Simulation summary

Task: estimate the GGA-PBEsol result for the cubic LiNiCdIn (1 1 0) surface in F4̄3m, no. 216 (4.5 Å thick).
Answer: density of states within about 0.2 eV of the Fermi energy 0.643 states/eV per atom